* Cu12Zn3Si (P4/mmm): r²SCAN lightness in the CIE L*a*b* color space 87, CIE 1976 a* coordinate 4, CIE b* 17, C* 17
* ZrCu2Ga3 (Cmmm): r²SCAN lightness in the CIE L*a*b* color space 77, CIE 1976 a* coordinate 0.00, CIE b* 0.00, C* 0.00
* Hf8Rh3Ag (P4/mmm): r²SCAN lightness in the CIE L*a*b* color space 78, CIE 1976 a* coordinate -4, CIE b* 2, C* 4
* Y2IrAu3Ga4 (P-4m2): r²SCAN lightness in the CIE L*a*b* color space 77, CIE 1976 a* coordinate 0.00, CIE b* 6, C* 6
* Ca2Ag4Zn3Ga (P-4m2): r²SCAN lightness in the CIE L*a*b* color space 93, CIE 1976 a* coordinate -1, CIE b* 5, C* 5
* CaIr2Ga3 (Cmcm): r²SCAN lightness in the CIE L*a*b* color space 78, CIE 1976 a* coordinate 0.00, CIE b* 12, C* 12
* Ta2WMo (P4/mmm): r²SCAN lightness in the CIE L*a*b* color space 76, CIE 1976 a* coordinate 4, CIE b* 1, C* 4
* Zr6NS (R32): r²SCAN lightness in the CIE L*a*b* color space 77, CIE 1976 a* coordinate 0.00, CIE b* 1, C* 1
* Pd2AuZn6 (P-62m): r²SCAN lightness in the CIE L*a*b* color space 85, CIE 1976 a* coordinate 4, CIE b* 13, C* 13
* Sc2Rh4ZnAl (P4/mmm): r²SCAN lightness in the CIE L*a*b* color space 75, CIE 1976 a* coordinate 14, CIE b* 7, C* 15
* TmAu (Cmcm): r²SCAN lightness in the CIE L*a*b* color space 83, CIE 1976 a* coordinate 1, CIE b* 4, C* 4
* Ca12MgAg6 (Im-3): r²SCAN lightness in the CIE L*a*b* color space 87, CIE 1976 a* coordinate -1, CIE b* 6, C* 7
* NiRh4Al5 (P4/mmm): r²SCAN lightness in the CIE L*a*b* color space 73, CIE 1976 a* coordinate 2, CIE b* 4, C* 4
* Ba3SnBr2 (Immm): r2SCAN+rVV10 lightness in the CIE L*a*b* color space 59, CIE 1976 a* coordinate -5, CIE b* 0.00, C* 5
* Rh4PtIn5 (P4/mmm): r²SCAN lightness in the CIE L*a*b* color space 73, CIE 1976 a* coordinate 2, CIE b* 5, C* 5
* Pd2Cu2As (C2/c): r²SCAN lightness in the CIE L*a*b* color space 80, CIE 1976 a* coordinate -1, CIE b* 5, C* 6
* Mg3Ga3Al (C2/m): r²SCAN lightness in the CIE L*a*b* color space 86, CIE 1976 a* coordinate -3, CIE b* -5, C* 6
* Mg9In2Al (P4/mmm): r²SCAN lightness in the CIE L*a*b* color space 93, CIE 1976 a* coordinate 0.00, CIE b* -1, C* 1
* PdAuZnAl (F-43m): r²SCAN lightness in the CIE L*a*b* color space 80, CIE 1976 a* coordinate 36, CIE b* 19, C* 41
* Pd9In2Te (P4/mmm): r²SCAN lightness in the CIE L*a*b* color space 83, CIE 1976 a* coordinate 0.00, CIE b* 0.00, C* 0.00
* NbFe4Au (F-43m): r²SCAN lightness in the CIE L*a*b* color space 81, CIE 1976 a* coordinate -5, CIE b* 7, C* 8
* Au5Ge2Bi2 (C2/m): r²SCAN lightness in the CIE L*a*b* color space 84, CIE 1976 a* coordinate 0.00, CIE b* 1, C* 1
* La3Pd2In3 (C2/m): r²SCAN lightness in the CIE L*a*b* color space 80, CIE 1976 a* coordinate -1, CIE b* 10, C* 10
* MgVB3 (Cmcm): r²SCAN lightness in the CIE L*a*b* color space 75, CIE 1976 a* coordinate 4, CIE b* 2, C* 5